| Crystal | Case | Functional | Thermodynamic threshold (T = 0 K) [eV] |
|---|---|---|---|
| the gas-phase dissociative ionization e⁻ + C2H5Cl → CH2Cl⁺ + CH3 + 2 e⁻ | parent molecule: chloroethane | PBE0-D3(BJ)//ωB97X-D3(BJ) | 12.53 |